DFT results

Q: What does DFT-PBEsol give for Ba2TiRuO6 [Fm-3m]?
A: The formation energy is -2.57 eV atom⁻¹.

Task: estimate the SevenNet-0 (machine-learned potential) result for LaNi2In [R-3m, no. 166].
Answer: formation energy -0.39 eV atom⁻¹

Task: estimate the r2SCAN+rVV10 result for Hf2TaS3Se3 [R3, no. 146] (remark: doubtful: it includes the strain energy of another functional's geometry).
Answer: formation energy -1.47 eV atom⁻¹

Q: What does DFT-PBEsol give for InGa2As2Sb [Cm]?
A: The formation energy is -0.20 eV atom⁻¹.

Q: What does PET-MAD-S 1.6 (machine-learned potential) give for Al2SeS2 [Cc]?
A: The formation energy is -1.18 eV atom⁻¹.

Task: estimate the DFT (LDA) result for scandium monoxide (ScO) [R-3m, no. 166] (remark: doubtful: it includes the strain energy of another functional's geometry).
Answer: formation energy -3.30 eV atom⁻¹

Task: estimate the SevenNet-l3i5 (machine-learned potential) result for Y4IrIn [F-43m, no. 216].
Answer: formation energy -0.60 eV atom⁻¹

Task: estimate the DFT-r2SCAN result for Pt3Al2 [P63/mmc, no. 194].
Answer: formation energy -0.93 eV atom⁻¹

Task: estimate the PET-OMAD-S (machine-learned potential) result for Al6AsN5 [P31m, no. 157].
Answer: formation energy -1.16 eV atom⁻¹

Q: What does MACE-MPA-0 (machine-learned potential) give for Hf3Ru3Ge2Si [P-62m, no. 189]?
A: The formation energy is -0.85 eV atom⁻¹.

Task: estimate the DFT-r2SCAN result for TaNb2W2Mo [Amm2, no. 38].
Answer: formation energy -0.08 eV atom⁻¹

Q: What does DFT (LDA) give for Ba4Pb2Bi5 [P2/m]?
A: The formation energy is -0.74 eV atom⁻¹.

Task: estimate the vdW-DF-cx result for In2V2O7 [C2/m, no. 12] (remark: doubtful: it includes the strain energy of another functional's geometry).
Answer: formation energy -2.12 eV atom⁻¹

Q: What does DFT-HSE06 give for La5Si2O12 [C2/m, no. 12]?
A: The formation energy is -3.13 eV atom⁻¹.

Q: What does DFT-PBEsol give for Sr2Pd2Ga [Immm, no. 71]?
A: The formation energy is -0.65 eV atom⁻¹.

Q: What does DFT (LDA) give for TaNi2S3 [P21/m, no. 11] (remark: doubtful: it includes the strain energy of another functional's geometry)?
A: The formation energy is -0.81 eV atom⁻¹.

Task: estimate the SevenNet-0 (machine-learned potential) result for TaVPt2 [C2/m, no. 12].
Answer: formation energy -0.67 eV atom⁻¹

Q: What does DFT-r2SCAN give for Na4Ag2SbBi [Amm2, no. 38]?
A: The formation energy is -0.41 eV atom⁻¹.

Q: What does SevenNet-l3i5 (machine-learned potential) give for AlNi3Te4Br4 [P1, no. 1] (remark: doubtful: it includes the strain energy of another functional's geometry)?
A: The formation energy is -0.39 eV atom⁻¹.

Task: estimate the PET-OMat-S (machine-learned potential) result for Co2SnGe [P21/c].
Answer: formation energy -0.13 eV atom⁻¹

Task: estimate the AM05 result for SrCaMnBiO6 [Cm] (remark: doubtful: it includes the strain energy of another functional's geometry).
Answer: formation energy -2.02 eV atom⁻¹

Task: estimate the DFT-HSE06 result for PtPd2Ge4 [R-3m, no. 166] (remark: doubtful: it includes the strain energy of another functional's geometry).
Answer: formation energy -0.39 eV atom⁻¹

Task: estimate the DFT (LDA) result for Sr2Ca2SiGe [Imma, no. 74] (remark: doubtful: it includes the strain energy of another functional's geometry).
Answer: formation energy -0.52 eV atom⁻¹

Task: estimate the DFT-r2SCAN result for WMo2Ge4Si2 [Fmm2, no. 42].
Answer: formation energy -0.13 eV atom⁻¹

Task: estimate the r2SCAN-L result for VMoNbS6 [Cm, no. 8] (remark: doubtful: it includes the strain energy of another functional's geometry).
Answer: formation energy -1.05 eV atom⁻¹

Q: What does rev-vdW-DF2 give for NbWMo3 [I4mm, no. 107] (remark: doubtful: it includes the strain energy of another functional's geometry)?
A: The formation energy is -0.05 eV atom⁻¹.

Task: estimate the DFT-HSE06 result for TaNb3Pt12 [Fmm2, no. 42] (remark: doubtful: it includes the strain energy of another functional's geometry).
Answer: formation energy -0.83 eV atom⁻¹

Task: estimate the PET-MAD-S 1.6 (machine-learned potential) result for In3BiTe4 [I4/mmm, no. 139].
Answer: formation energy -0.35 eV atom⁻¹

Task: estimate the SevenNet-0+D3(BJ) (machine-learned potential) result for Ba3SiS4O [R3m, no. 160].
Answer: formation energy -2.04 eV atom⁻¹

Q: What does DFT-r2SCAN give for Ca2HfPbO6 [P21/c, no. 14]?
A: The formation energy is -2.80 eV atom⁻¹.

Q: What does SevenNet-0+D3(BJ) (machine-learned potential) give for Ba2BiSbO6 [C2/m]?
A: The formation energy is -2.20 eV atom⁻¹.

Q: What does DFT-PBEsol give for Sc3RhNi2 [P4/mmm, no. 123]?
A: The formation energy is -0.66 eV atom⁻¹.